Crystal & System & Theory & Remark & Result \\
\hline
amorphous oxide with a metal composition of In:Ga:Zn = 4:1:1 & O atom (bonded to 3 In and 1 Ga; 3.15 Å from the defect) at an O vacancy (charge +2; the missing O was bonded to 2 In and 1 Ga; nearest metals In at 2.5 Å, Ga at 2.6 Å, In at 2.6 Å, In at 3.2 Å and In at 3.5 Å) & LAK on r²SCAN geometries & such values missed their lab check; a learned potential made the glass; the sign means little, as η is near 1 & quadrupole coupling C_Q of ¹⁷O -2.29 MHz \\
amorphous indium-zinc oxide (1:3 In:Zn) & O atom (bonded to 2 In and 2 Zn; 3.14 Å from the defect) at an O vacancy holding one H (charge +1; as H on metal; the missing O was bonded to 2 In and 2 Zn; nearest metals Zn at 1.9 Å, Zn at 2.2 Å, In at 2.4 Å, In at 2.4 Å and Zn at 3.1 Å) & DFT-r2SCAN & such values missed their lab check; a learned potential made the glass & quadrupole coupling C_Q of ¹⁷O 3.87 MHz; field-gradient asymmetry η 0.63 \\
amorphous indium-zinc oxide (1:5 In:Zn) & O atom (bonded to 4 Zn at 1.93 to 2.20 Å), defect-free, quenched sample 3 & DFT-r2SCAN & such values missed their lab check; a learned potential made the glass & quadrupole coupling C_Q of ¹⁷O 4.12 MHz; field-gradient asymmetry η 0.37 \\
In2O3 in the amorphous phase & O atom (bonded to 3 In; to 4 In without the defect; 2.53 Å from the defect) at an O vacancy with one H 2.6 Å away (charge -1; as H on metal; the missing O was bonded to 4 In; the metals nearest to the vacant site are In at 1.8 Å, In at 2.1 Å, In at 2.3 Å, In at 3.0 Å and In at 3.9 Å) & HSE06 on r²SCAN geometries & such values missed their lab check; a learned potential made the glass; it may ionize in a larger cell; metals trap two of the electrons, and in HSE06 such forms are almost never as stable as charge +1 & quadrupole coupling C_Q of ¹⁷O -5.03 MHz \\
amorphous indium-gallium oxide (1:2 In:Ga) & O atom (bonded to 1 In and 2 Ga; 3.85 Å from the defect) at an O vacancy (charge 0; the missing O was bonded to 3 Ga; nearest metals Ga at 1.5 Å, In at 2.2 Å, Ga at 2.8 Å, Ga at 2.9 Å and Ga at 3.4 Å) & DFT-r2SCAN & such values missed their lab check; a learned potential made the glass & quadrupole coupling C_Q of ¹⁷O 5.54 MHz; field-gradient asymmetry η 0.64 \\
amorphous indium-zinc oxide (2:1 In:Zn) & O atom (bonded to 2 In and 2 Zn at 1.97 to 2.24 Å), defect-free, quenched sample 3 & HSE06 on r²SCAN geometries & such values missed their lab check; a learned potential made the glass; the sign means little, as η is near 1 & quadrupole coupling C_Q of ¹⁷O -1.91 MHz \\
amorphous Ga-Zn oxide (Ga:Zn = 1:2) & O atom (neighbours Zn at 1.89 Å (which has 4 O), Zn at 1.91 Å (4 O), Zn at 2.00 Å (3 O), Zn at 2.04 Å (4 O); 3.69 Å from the defect) at an O vacancy holding one H (charge -1; as H on metal; the missing O was bonded to 1 Ga and 3 Zn; nearest metals Ga at 1.8 Å, Zn at 2.1 Å, Zn at 2.2 Å, Zn at 2.8 Å and Zn at 3.2 Å) & LAK on r²SCAN geometries & such values missed their lab check; a learned potential made the glass; metals trap two of the electrons, and in HSE06 such forms are almost never as stable as charge +1; the sign means little, as η is near 1 & quadrupole coupling C_Q of ¹⁷O -1.94 MHz; field-gradient asymmetry η 0.88 \\
amorphous In-Ga-Zn oxide (In:Ga:Zn = 1:2:1) & O atom (bonded to 2 In and 2 Ga; 3.45 Å from the defect) at an O vacancy with one H 3.9 Å away (charge -1; as H on metal; the missing O was bonded to 1 In, 2 Ga and 1 Zn; the metals nearest to the vacant site are Ga at 1.8 Å, In at 2.0 Å, In at 2.2 Å, Zn at 2.5 Å and In at 3.2 Å) & LAK on r²SCAN geometries & such values missed their lab check; a learned potential made the glass; the structure isn't a minimum in HSE06; metals trap two of the electrons, and in HSE06 such forms are almost never as stable as charge +1 & quadrupole coupling C_Q of ¹⁷O 3.37 MHz \\
amorphous gallium-zinc oxide (1:1 Ga:Zn) & O atom (bonded to 1 Ga and 2 Zn; 3.21 Å from the defect) at an O vacancy holding one H (charge -1; as H on metal; the missing O was bonded to 1 Ga and 3 Zn; nearest metals Ga at 1.8 Å, Zn at 2.6 Å, Zn at 2.6 Å, Zn at 2.7 Å and Ga at 2.8 Å) & DFT-r2SCAN & such values missed their lab check; a learned potential made the glass; metals trap two of the electrons; includes a lasting rearrangement of the glass & quadrupole coupling C_Q of ¹⁷O 5.50 MHz; field-gradient asymmetry η 0.47 \\
amorphous In-Ga-Zn oxide (In:Ga:Zn = 2:3:1) & O atom (bonded to 2 In and 1 Ga at 1.86 to 2.15 Å), defect-free, quenched sample 6 & DFT-r2SCAN & such values missed their lab check; a learned potential made the glass & quadrupole coupling C_Q of ¹⁷O 4.69 MHz; field-gradient asymmetry η 0.34 \\
amorphous In-Ga-Zn oxide (In:Ga:Zn = 5:1:6) & O atom (bonded to 3 In at 2.03 to 2.22 Å), defect-free, quenched sample 5 & DFT-r2SCAN & such values missed their lab check; a learned potential made the glass & quadrupole coupling C_Q of ¹⁷O 4.61 MHz; field-gradient asymmetry η 0.58 \\
amorphous indium-zinc oxide (5:1 In:Zn) & O atom (bonded to 3 In and 1 Zn at 2.04 to 2.34 Å), defect-free, quenched sample 5 & DFT-r2SCAN & such values missed their lab check; a learned potential made the glass; the sign means little, as η is near 1 & quadrupole coupling C_Q of ¹⁷O 2.55 MHz; field-gradient asymmetry η 0.94 \\
amorphous oxide with a metal composition of In:Ga:Zn = 2:1:3 & O atom (bonded to 1 Ga and 3 Zn at 1.84 to 2.20 Å), defect-free, quenched sample 5 & DFT-r2SCAN & such values missed their lab check; a learned potential made the glass; the sign means little, as η is near 1 & quadrupole coupling C_Q of ¹⁷O 1.76 MHz; field-gradient asymmetry η 0.99 \\
amorphous In-Ga-Zn oxide (In:Ga:Zn = 1:1:2) & O atom (bonded to 2 Ga and 1 Zn; 2.91 Å from the defect) at interstitial H (charge -1; as a hydroxyl; nearest metals Zn at 2.4 Å, Zn at 2.5 Å, Zn at 2.5 Å, Ga at 2.5 Å and Zn at 2.9 Å) & HSE06 on r²SCAN geometries & such values missed their lab check; a learned potential made the glass; it may ionize in a larger cell; metals trap two of the electrons, and in HSE06 such forms are almost never as stable as charge +1 & quadrupole coupling C_Q of ¹⁷O 5.66 MHz \\
amorphous indium-gallium oxide (2:1 In:Ga) & O atom (bonded to 2 In and 1 Ga; 2.77 Å from the defect) at an O vacancy (charge +2; the missing O was bonded to 4 In; nearest metals In at 2.3 Å, In at 2.3 Å, In at 2.5 Å, In at 2.7 Å and Ga at 3.8 Å) & LAK on r²SCAN geometries & such values missed their lab check; a learned potential made the glass & quadrupole coupling C_Q of ¹⁷O 5.08 MHz \\
amorphous oxide with a metal composition of In:Ga:Zn = 1:3:2 & O atom (bonded to 2 Ga and 2 Zn; 2.61 Å from the defect) at an O vacancy holding two H (charge +2; as one H on metal and a hydroxyl; the missing O was bonded to 2 Ga and 2 Zn; nearest metals Zn at 1.5 Å, Ga at 1.9 Å, Zn at 2.2 Å, Ga at 2.3 Å and Ga at 3.3 Å) & LAK on r²SCAN geometries & such values missed their lab check; a learned potential made the glass & quadrupole coupling C_Q of ¹⁷O 1.76 MHz \\
amorphous In-Ga-Zn oxide (In:Ga:Zn = 3:1:1) & O atom (bonded to 1 In, 1 Ga and 2 Zn; to 1 In, 1 Ga and 1 Zn without the defect; 2.96 Å from the defect) at an O vacancy with one H 2.7 Å away (charge -1; as H on metal; the missing O was bonded to 2 In and 1 Ga; the metals nearest to the vacant site are In at 1.5 Å, Ga at 1.7 Å, In at 2.9 Å, Zn at 3.2 Å and In at 3.3 Å) & DFT-r2SCAN & such values missed their lab check; a learned potential made the glass; metals trap two of the electrons, and in HSE06 such forms are almost never as stable as charge +1; includes a lasting rearrangement of the glass & quadrupole coupling C_Q of ¹⁷O 4.59 MHz; field-gradient asymmetry η 0.66 \\
amorphous In-Zn oxide (In:Zn = 1:2) & O atom (of a hydroxyl; neighbours Zn at 2.00 Å (which has 4 O), Zn at 2.03 Å (4 O), Zn at 2.13 Å (4 O); H at 0.970 Å; 0.97 Å from the defect) at interstitial H (charge -1; as a hydroxyl; nearest metals Zn at 2.3 Å, In at 2.4 Å, Zn at 2.5 Å, Zn at 2.6 Å and In at 3.1 Å) & DFT-r2SCAN & such values missed their lab check; a learned potential made the glass; it may ionize in a larger cell; metals trap two of the electrons, and in HSE06 such forms are almost never as stable as charge +1; includes a lasting rearrangement of the glass & quadrupole coupling C_Q of ¹⁷O -6.30 MHz; field-gradient asymmetry η 0.33 \\
amorphous oxide with a metal composition of In:Ga:Zn = 3:2:1 & O atom (bonded to 2 In, 1 Ga and 1 Zn; 3.35 Å from the defect) at interstitial H (charge +1; as a hydroxyl; nearest metals In at 2.6 Å, In at 2.6 Å, Ga at 2.6 Å, Ga at 2.7 Å and In at 3.0 Å) & HSE06 on r²SCAN geometries & such values missed their lab check; a learned potential made the glass & quadrupole coupling C_Q of ¹⁷O 3.41 MHz \\
amorphous oxide with a metal composition of In:Ga:Zn = 1:4:1 & O atom (bonded to 2 In and 1 Ga at 1.82 to 2.12 Å), defect-free, quenched sample 8 & HSE06 on r²SCAN geometries & such values missed their lab check; a learned potential made the glass & quadrupole coupling C_Q of ¹⁷O 5.37 MHz \\
amorphous indium-gallium oxide (1:5 In:Ga) & O atom (bonded to 1 In and 3 Ga; to 1 In and 2 Ga without the defect; 3.96 Å from the defect) at interstitial H (charge -1; as H on metal; nearest metals Ga at 1.5 Å, Ga at 2.6 Å, Ga at 2.7 Å, In at 2.8 Å and Ga at 3.1 Å) & DFT-r2SCAN & such values missed their lab check; a learned potential made the glass; usually not the lowest form at this charge; includes a lasting rearrangement of the glass; the sign means little, as η is near 1 & quadrupole coupling C_Q of ¹⁷O 2.97 MHz; field-gradient asymmetry η 1 \\
Ga2O3 in the amorphous phase & O atom (bonded to 3 Ga; 3.64 Å from the defect) at interstitial H (charge -1; as H on metal; nearest metals Ga at 1.5 Å, Ga at 2.4 Å, Ga at 3.1 Å, Ga at 3.2 Å and Ga at 3.3 Å) & DFT-r2SCAN & such values missed their lab check; a learned potential made the glass; usually not the lowest form at this charge; the sign means little, as η is near 1 & quadrupole coupling C_Q of ¹⁷O -4.75 MHz; field-gradient asymmetry η 0.91 \\
amorphous gallium-zinc oxide (2:1 Ga:Zn) & O atom (bonded to 2 Ga and 1 Zn at 1.81 to 2.05 Å), defect-free, quenched sample 6 & DFT-r2SCAN & such values missed their lab check; a learned potential made the glass & quadrupole coupling C_Q of ¹⁷O 4.34 MHz; field-gradient asymmetry η 0.47 \\
amorphous oxide with a metal composition of In:Ga:Zn = 5:1:3 & O atom (bonded to 1 In and 3 Zn; 3.72 Å from the defect) at interstitial H (charge +1; as a hydroxyl; nearest metals Zn at 2.4 Å, Ga at 2.4 Å, In at 2.4 Å, In at 2.5 Å and Zn at 2.6 Å) & HSE06 on r²SCAN geometries & such values missed their lab check; a learned potential made the glass & quadrupole coupling C_Q of ¹⁷O 2.47 MHz \\
amorphous oxide with a metal composition of In:Ga:Zn = 10:1:1 & O atom (bonded to 4 In; 3.74 Å from the defect) at interstitial H (charge -1; as H on metal; nearest metals In at 1.7 Å, Zn at 2.2 Å, Ga at 3.0 Å, In at 3.1 Å and In at 3.5 Å) & DFT-r2SCAN & such values missed their lab check; a learned potential made the glass; usually not the lowest form at this charge; includes a lasting rearrangement of the glass & quadrupole coupling C_Q of ¹⁷O 2.20 MHz; field-gradient asymmetry η 0.19 \\
amorphous gallium-zinc oxide (5:1 Ga:Zn) & O atom (bonded to 3 Ga at 1.82 to 1.93 Å), defect-free, quenched sample 8 & DFT-r2SCAN & such values missed their lab check; a learned potential made the glass & quadrupole coupling C_Q of ¹⁷O 5.50 MHz; field-gradient asymmetry η 0.26 \\
amorphous indium-gallium oxide (3:1 In:Ga) & O atom (bonded to 3 In; 2.65 Å from the defect) at interstitial H (charge -1; as a hydroxyl; nearest metals In at 2.3 Å, In at 2.4 Å, In at 2.7 Å, In at 2.9 Å and In at 2.9 Å) & HSE06 on r²SCAN geometries & such values missed their lab check; a learned potential made the glass; metals trap two of the electrons, and in HSE06 such forms are almost never as stable as charge +1 & quadrupole coupling C_Q of ¹⁷O 3.86 MHz \\
amorphous oxide with a metal composition of In:Ga:Zn = 2:2:1 & O atom (bonded to 3 In and 1 Ga; 3.87 Å from the defect) at interstitial H (charge -1; as a hydroxyl; nearest metals In at 2.6 Å, Ga at 2.7 Å, In at 2.8 Å, Ga at 2.8 Å and In at 2.8 Å) & HSE06 on r²SCAN geometries & such values missed their lab check; a learned potential made the glass; metals trap two of the electrons, and in HSE06 such forms are almost never as stable as charge +1; includes a lasting rearrangement of the glass & quadrupole coupling C_Q of ¹⁷O 2.99 MHz \\
amorphous In-Ga oxide (In:Ga = 1:1) & O atom (of a hydroxyl; neighbours In at 2.16 Å (which has 6 O), In at 2.19 Å (6 O), In at 2.40 Å (4 O); H at 0.970 Å; 0.97 Å from the defect) at interstitial H (charge -1; as a hydroxyl; nearest metals In at 2.5 Å, In at 2.5 Å, In at 2.6 Å, In at 2.8 Å and Ga at 3.0 Å) & HSE06 on r²SCAN geometries & such values missed their lab check; a learned potential made the glass; metals trap two of the electrons, and in HSE06 such forms are almost never as stable as charge +1; includes a lasting rearrangement of the glass & quadrupole coupling C_Q of ¹⁷O -5.89 MHz; field-gradient asymmetry η 0.23 \\
amorphous indium-zinc oxide (1:1 In:Zn) & O atom (bonded to 2 In and 2 Zn; 3.30 Å from the defect) at an O vacancy (charge +2; the missing O was bonded to 4 In; nearest metals In at 2.6 Å, In at 2.7 Å, In at 2.7 Å, In at 2.8 Å and Zn at 3.4 Å) & HSE06 on r²SCAN geometries & such values missed their lab check; a learned potential made the glass; includes a lasting rearrangement of the glass & quadrupole coupling C_Q of ¹⁷O -4.36 MHz \\